{"formula": "ZrB₂ (zirconium diboride)", "sg": "No. 191", "case": "substitutional Co on the B site", "xc": "r2SCAN", "remark": "not checked against measurements; may not be converged with the cell's size", "Co impurity formation energy, referenced to bulk Co and bulk B [eV]": 2.98}
{"formula": "SiO₂ in the amorphous state", "case": "one NO molecule, most favorable site in one cell, center to nearest glass atom 3.14 Å before insertion, shortest contact after insertion 2.99 Å for N–O", "xc": "rev-vdW-DF2 on r2SCAN+rVV10 geometries", "remark": "not checked against measurements; a learned potential made the glass; the search can miss sites where the gas takes an electron or reacts", "E_sol (vs. free gas, < 0 if bound) [eV]": -0.34}
{"formula": "TaN (tantalum nitride)", "sg": "No. 187", "case": "O bound to the Ta vacancy, O coordination: 2 Ta + 4 N, incl. E_f of the Ta vacancy, μ_O from O₂(g), μ_Ta from elemental Ta", "xc": "r2SCAN+rVV10 on rescaled r2SCAN geometries", "remark": "not checked against measurements", "E_sol (no ZPE) [eV]": 2.78, "energy of solution corrected for zero-point vibrations using r2SCAN frequencies [eV]": 2.85}
{"formula": "TiC (titanium carbide)", "sg": "No. 225", "case": "substitutional Ag on the C site, element-rich limits at μi = μi(pure element) or where a vacancy formation energy reaches zero, other compounds neglected", "xc": "PBEsol on r2SCAN geometries", "remark": "not checked against measurements", "Ag impurity formation energy in the Ti-rich limit, referenced to bulk Ag [eV]": 4.43, "Ag impurity formation energy in the C-rich limit, referenced to bulk Ag [eV]": 5.09}
{"formula": "an extra Co atom in organosilicate glass (SiCOH) with two methyl groups to three Si", "case": "charge +1, Fermi level at mid-gap, mean over cells' lowest sites", "xc": "HSE06 on r2SCAN geometries", "remark": "not checked against measurements; the glass is a bond-switching model", "dissolution energy with respect to a free Co atom [eV]": -1.55}
{"formula": "excess Ru atom in non-crystalline Si₄O₅N₂", "case": "charge state q = +2, electron chemical potential at midgap, average over the cells' most stable sites", "xc": "HSE06 on r2SCAN geometries", "remark": "not checked against measurements; a learned potential made the glass", "dissolution energy with respect to a free Ru atom [eV]": -0.51}
{"formula": "Mo₂N (dimolybdenum nitride)", "sg": "No. 141", "case": "substitutional Ti on the Mo site, element-rich limits at μi = μi(pure element) or where a vacancy formation energy reaches zero, other compounds neglected", "xc": "optB86b-vdW on r2SCAN geometries", "remark": "not checked against measurements; the host's order may not be its lowest; the perfect host can distort, which makes this less sure; may not be converged with the cell's size", "Ti impurity formation energy in the Mo-rich limit, referenced to bulk Ti [eV]": -2.62, "Ti impurity formation energy in the N-rich limit, referenced to bulk Ti [eV]": -2.88}
{"formula": "an extra La atom in amorphous Si3N4", "case": "charge +3, Fermi level at mid-gap, mean over cells' lowest sites", "xc": "HSE06 on r2SCAN geometries", "remark": "not checked against measurements; a learned potential made the glass; the guest binds to a flaw of the glass in some cells", "dissolution energy with respect to a free La atom [eV]": -4.92}
{"formula": "Ti2AlN", "sg": "P63/mmc", "case": "Cu on N's site", "xc": "PBEsol on r2SCAN geometries", "remark": "not checked against measurements", "solution energy of Cu relative to bulk Cu and N₂ [eV]": 7.60}
{"formula": "amorphous Nb2O5", "case": "one Ar atom, at one cell's lowest site, centred 2.61 Å from the nearest atom of the undisturbed glass, closest contact Ar to O 2.77 Å", "xc": "PBE0-D3(BJ) on r2SCAN+rVV10 geometries", "remark": "not checked against measurements; a learned potential made the glass", "E_sol (vs. free gas, < 0 if bound) [eV]": 0.35}
{"formula": "Al₃Sc (scandium trialuminide)", "sg": "No. 221", "case": "S bound to the Sc vacancy, 4 Al and 1 Sc around the S atom, energy to form the vacancy counted, S₂ gas as the S source, removed Sc placed in a pure Sc reservoir", "xc": "RPBE on rescaled r2SCAN geometries", "remark": "not checked against measurements", "E_sol (no ZPE) [eV]": 2.08, "energy of solution corrected for zero-point vibrations using r2SCAN frequencies [eV]": 2.11}
{"formula": "excess Al atom in non-crystalline Ta₃N₅", "case": "charge state q = +3, electron chemical potential at midgap, average over the cells' most stable sites", "xc": "PBEsol on r2SCAN geometries", "remark": "not checked against measurements; a learned potential made the glass", "heat of solution relative to bulk Al [eV]": -3.71, "dissolution energy with respect to a free Al atom [eV]": -7.52}